Computed values

Crystal & Space group & System & Functional & Remark & Result & lab value \\
\hline
TiBr$_{3}$ (titanium(III) bromide) & R$\bar{3}$ & sheet, thickness of 2 layers & PBE+D3(BJ) & - & mean distance to the nearest neighbour 2.573 Å; height between the outermost atoms 9.251 Å; mean spacing of the layers 6.223 Å & - \\
bcc elemental iron & Im$\bar{3}$m & $\mathrm{H_{i}}^{0}$, supercell size: 32 atoms, reference: pure elements & PBEsol & - & formation energy 0.17 eV & - \\
InN (indium mononitride) & F$\bar{4}$3m & (110) slab, 14.3 Å thick film & rSCAN & - & calculated band gap 0.41 eV & bulk InN (zincblende, F-43m): band gap 0.61 eV (direct) \\
Y$_{2}$Si$_{3}$N$_{4}$O$_{3}$ melilite & - & $\mathrm{B_{Si}}$ (next to 4 N), 1 in every 12 substituted & PBE & - & lattice constant a 7.585 Å; lattice constant c 4.946 Å; mean distance from the doped site to its 4 nearest neighbours 1.579 Å; change in volume per atom -1.362 % & - \\
Mo$_{3}$TiCN$_{3}$ & P3m1 & - & MACE-MPA-0 (machine-learned potential) & - & bulk modulus 347 GPa & - \\
HgCdSeTe & R3m & $\mathrm{Sb_{Se}}$, 1 in every 7 substituted & SevenNet-0 (machine-learned potential) & - & substitution energy 0.57 eV & - \\
hcp Zn & P63/mmc & (0001) surface, 16.2 Å film & PBE & - & work function 4.16 eV & work function 4.26 eV ((0001) face, photoelectric) \\
Ga2NP & P3m1 & - & PET-OMat-S (machine-learned potential) & - & volume 16.1 Å³/atom & - \\
Al2SeS & Pmn21 & (100) surface, 9.4 Å film & r2SCAN & - & ionization potential 5.39 eV & - \\
(010)-oriented marcasite-type copper diselenide surface & - & 18.7 Å thick film & PBE & - & mean distance to the nearest neighbour 2.434 Å; distance between the film's outermost nuclei 17.16 Å; shortest distance between two atoms 2.365 Å & - \\
(101)-oriented C16 NiZr$_{2}$ surface & I4/mcm & 10.0 Å thick film & r2SCAN & - & work function 3.51 eV & - \\
PtS$_{2}$ (platinum disulphide) & P$\bar{3}$m1 & sheet, 1L & r2SCAN & - & ionization potential 6.64 eV & - \\
Cd$_{4}$SSe$_{3}$ & Cm & - & HSE06 & - & calculated band gap 1.71 eV & - \\
Al$_{4}$ScYN$_{6}$ & Cm & $\mathrm{V_{Al}}^{0}$ (site 2 of 2), 36 atoms/cell & RPBE & - & net spin moment of the cell 3 μB; largest spin moment on one atom 0.453 μB & - \\
(110)-oriented cubic boron monophosphide surface & - & 9.6 Å thick film & revPBE & - & calculated band gap 0.64 eV & bulk BP (adamantine, F-43m): band gap 2.0 eV (300 K) \\
AlGaNAs & R3m & - & PBE & - & density of states within about 0.4 eV of the Fermi level 0.154 states/eV per atom & - \\
(010)-oriented W$_{3}$GeSi$_{5}$ surface & Fmm2 & 6.9 Å thick film & PBE & - & surface energy 2.29 J/m2 & - \\
(10$\bar{1}$0)-oriented CrNbGe surface & P$\bar{6}$2m & 17.4 Å thick film & PET-OMat-S (machine-learned potential) & - & surface energy 2.29 J/m2 & - \\
InAl2N3 & P3m1 & (11-20) surface, 9.8 Å film & r2SCAN & - & electron affinity 3.80 eV & - \\
(11$\bar{2}$0)-oriented Sr$_{2}$OS surface & R$\bar{3}$m & 7.8 Å thick film & SevenNet-0 (machine-learned potential) & - & surface energy 0.58 J/m2 & - \\
WMo3O12 & Amm2 & sheet, 2 layers & HSE06 & - & calculated smallest direct gap 1.591 eV & - \\
Sn2SSe3 & P21/m & - & rev-vdW-DF2 & - & lattice constant a 6.610 Å; lattice constant b 3.826 Å; lattice constant c 12.10 Å; β of the conventional cell 90.35 ° & - \\
(11$\bar{2}$0)-oriented AgBaAs surface & P6$_{3}$/mmc & 4.6 Å thick film & r2SCAN & - & electron affinity 2.44 eV & - \\
Ga$_{4}$In$_{4}$AsP$_{7}$ & Pm & - & PBE & - & hole mass (harmonic mean over directions) 0.126 m_e; energy of mixing from InGaAs2 and InGaP2 in the Amm2 structure 1.141 meV/atom & - \\
α-GeSe & Pnma & - & PET-OMat-S (machine-learned potential) & doubtful: it includes the strain energy of another functional's geometry & formation energy -0.22 eV/atom & formation enthalpy -50.3 kJ/mol (298.15 K) \\
WVN$_{2}$ & Imm2 & $\mathrm{v_{W}}^{0}$, supercell size: 32 atoms, reference: pure elements & PET-OMAD-S (machine-learned potential) & - & formation energy 0.12 eV & - \\
Cs2SbCl6 & I41/amd & neutral Cl vacancy (site 3 of 4), 36-atom cell & PBEsol & - & calculated widest gap near the Fermi level 2.169 eV; calculated gap between filled and empty levels 0.000 eV & - \\
(11-20) rhombohedral ordered In0.5Ga0.25Al0.25Sb surface & R3m, rhombohedral & slab thickness = 4.6 Å & revPBE & - & ionization potential 4.71 eV & - \\
(111)-oriented AuCu3-type In$_{3}$Sc surface & - & 5.1 Å thick film & PBEsol & - & mean distance to the nearest neighbour 2.999 Å; distance between the film's outermost nuclei 2.830 Å; shortest distance between two atoms 2.999 Å & - \\
Al$_{2}$In$_{2}$P$_{3}$As & Cm & $\mathrm{V_{In}}^{0}$ (site 2 of 2), 48-atom supercell, +0.5% in-plane biaxial strain, (001)-oriented in the ordered crystal's frame & AM05 & doubtful: the moment doesn't fit the electron count, so bands are partly filled on this k-mesh & net spin moment of the cell 1.48 μB; largest spin moment on one atom 0.507 μB & - \\
SnSi5 & Imm2 & (010) surface, 17.8 Å film, hydrogen-capped & PBEsol & - & electron affinity 3.85 eV & - \\
(110)-oriented Al$_{2}$Ru surface & I4/mmm & 17.7 Å thick film & SCAN & - & work function 4.52 eV & - \\